Simulation summary

HSE06 (relaxed in HSE06) run on substitutional N at the O site in amorphous InGaZnO4 quenched at 3 K/ps, oxygen site, original nearest neighbors: Zn 1.98 Å, In 2.15 Å, In 2.17 Å, In 2.19 Å (remark: a learned potential made the glass; not checked against measurements, and a related check on crystals missed; the RPA puts such levels lower in energy; one site in one model) finished: transition level (-/+) below Ec = 1.00 eV
r²SCAN run on substitutional F at the O site in a-InGaZnO with In:Ga:Zn = 1:3:6, on a threefold-coordinated O site with Ga (1.82, 1.83 Å) and Zn (1.98 Å) neighbors in the pristine host (remark: a learned potential made the glass; not checked against measurements; one site in one model; the ion has left its site, so it's more like an interstitial near a neutral vacancy) finished: transition level (-/+) below Ec = -0.38 eV
DD-PBE0 run on chlorine incorporated in place of oxygen in an amorphous In-Ga-O network (In-to-Ga ratio of 1 to 2), O site, d(Ga–O) = 1.87, 1.88, 2.04 Å in the defect-free cell (remark: a learned potential made the glass; not checked against measurements; one site in one model) finished: transition level (-/+) below Ec = -0.34 eV
r²SCAN run on Cl on O's site in amorphous In-Ga-Zn oxide (In:Ga:Zn = 2:1:1), at an O site originally bonded to Ga at 1.84 Å, Zn at 1.86 Å, In at 2.14 Å (remark: a learned potential made the glass; not checked against measurements; one site in one model; includes a lasting rearrangement of the glass) finished: transition level (-/+) below Ec = -1.02 eV
HISS run on nitrogen incorporated in place of oxygen in an amorphous In-Zn-O network (In-to-Zn ratio of 5 to 1), threefold O site in the pristine host, with Zn at 1.93 Å and In at 2.10 and 2.14 Å (remark: a learned potential made the glass; not checked against measurements, and a related check on crystals missed; one site in one model) finished: transition level (-/+) below Ec = 0.11 eV, transition level (-/+) above Ev = 2.69 eV
HISS run on nitrogen incorporated in place of oxygen in an amorphous In-Ga-O network (In-to-Ga ratio of 3 to 1), oxygen site, original nearest neighbors: Ga 1.95 Å, In 2.14 Å, In 2.26 Å, In 2.45 Å (remark: a learned potential made the glass; not checked against measurements, and a related check on crystals missed; one site in one model) finished: transition level (-/+) below Ec = 1.10 eV, transition level (-/+) above Ev = 2.15 eV
r²SCAN run on interstitial H in amorphous In-Ga-Zn oxide (In:Ga:Zn = 3:1:2), 168-atom sample no. 3 (remark: a learned potential made the glass; not checked against measurements; the RPA puts such levels lower in energy; the trap may ionise in a larger cell) finished: trap depth below EC of the (+1/-1) level, with the energetically preferred site taken for each charge = -0.83 eV
r²SCAN run on fluorine incorporated in place of oxygen in an amorphous In-Zn-O network (In-to-Zn ratio of 2 to 1), site mean (remark: a learned potential made the glass; not checked against measurements; only 8 of 16 sites gave a value; some sites trap no further electrons; some of its traps are shallow in r2SCAN, and may ionise in a larger cell) finished: transition level (-/+) below Ec = -1.26 eV
HISS run on O2_i molecule in a-In-Ga-Zn-O at an In:Ga:Zn atomic ratio of 10:1:1, site bordering a void, molecular O2 with S = 1 for q = 0, O–In bond length 2.64 Å, other O without metal bonds (remark: a learned potential made the glass; not checked against measurements, and a related check on crystals missed; one site in one model; includes a lasting rearrangement of the glass) finished: transition level (2-/0) below Ec = 1.04 eV, double acceptor level (2-/-) below Ec = 0.99 eV
HSE06 (relaxed in HSE06) run on amorphous indium gallium zinc oxide (In:Ga:Zn = 5:1:3 in atomic ratio) with interstitial oxygen, at a site where it rests at charge 0 as a peroxide ion, with O bonded to Ga at 2.03 Å, Zn at 2.14 Å, In at 2.37 Å, and O bonded to Zn at 2.13 Å, Zn at 2.21 Å, In at 2.31 Å (remark: a learned potential made the glass; not checked against measurements, and a related check on crystals missed; one site in one model) finished: acceptor level (-/0) below Ec = 0.38 eV, double acceptor level (2-/-) below Ec = 0.95 eV, transition level (2-/0) above Ev = 1.57 eV, acceptor level (-/0) above Ev = 1.85 eV, double acceptor level (2-/-) above Ev = 1.28 eV
HSE run on amorphous indium gallium zinc oxide (In:Ga:Zn = 4:1:1 in atomic ratio) with interstitial oxygen, site hosting a peroxide anion at net defect charge 0, cation–O distances 2.01 Å (Zn), 2.21 and 2.65 Å (both In) for one atom, 2.20 and 2.26 Å (both In) for the other (remark: a learned potential made the glass; not checked against measurements, and a related check on crystals missed; the RPA puts such levels lower in energy; one site in one model; includes a lasting rearrangement of the glass) finished: transition level (2-/0) below Ec = 0.29 eV
r²SCAN run on O2_i molecule in a-In-Ga-Zn-O at an In:Ga:Zn atomic ratio of 2:1:3, at a site beside a void where it rests at charge 0 as a triplet O2 molecule, with O bonded to Zn at 2.32 Å, and O bonded to Zn at 2.35 Å (remark: a learned potential made the glass; not checked against measurements, and a related check on crystals missed; one site in one model; includes a lasting rearrangement of the glass) finished: transition level (2-/0) below Ec = 0.64 eV, acceptor level (-/0) below Ec = 0.54 eV